Computed values

Ge(111) with mixed Br/N/OH termination (1/3 ML each) under +2.5% strain; LDA; E$_{grafting}$ 0.956 eV per site; E$_{vac}$ − E$_{VBM}$ 5.63 eV; electron affinity 5.63 eV